PET-MAD-S 1.6 (machine-learned potential) predicts that the (0 0 1) surface of Ta₂VC₃ (space group Immm) (9.1 Å thick film) has an E_surf of 3.6 J m-2.
DFT-PBE gives the (001) surface of Ti2NbN3 (space group I4/mmm) (6.5 Å film) an E_surf of 1.3 J m-2.
rigid-ion Morse (force field) predicts that the (001) surface of rock-salt MnO (space group Fm-3m) (10.8 Å film) (remark: not the ground state) has an E_surf of 1.0 J m-2.
DFT-PBEsol gives the (010) surface of Li2RuSb2 (space group Cmcm) (21.0 Å film) an E_surf of 0.2 J m-2.